Computed values

r²SCAN+rVV10 predicts that the reaction H2O(g) → O(surface) + H2(g) on initially bare 4H-SiC(11-20) slab + 0.9 O nm⁻² (simulation cell with a 1.07 nm² cross-section parallel to the surface) (remark: this method missed its lab check on metals; a rebuilt layer, which a real surface needn't reach; this coverage is unstable against its neighbours, or a lower structure was missed) has a mean reaction energy (from zero up to this coverage) of -0.39 eV. rev-vdW-DF2//r²SCAN+rVV10 predicts that the reaction H(g) → H(surface) on ZrN(100) + 19.1 H/nm² (adsorbed on the bare surface) (simulation cell with a 0.84 nm² cross-section parallel to the surface) (remark: not checked against measurements; a rebuilt layer, which a real surface needn't reach) has a mean reaction energy (from zero up to this coverage) of -2.45 eV.